First-principles data

tetragonal VZrCrRu (P4mm, tetragonal), on the lattice of TaZrCrRu / GGA-PBEsol (remark: without LO-TO splitting) / ω_max(Γ): 275 1/cm
orthorhombic ordered In0.5Ga0.5N (Pmc2_1, orthorhombic) / GGA-PBEsol (remark: without LO-TO splitting) / ω_max(Γ): 646 1/cm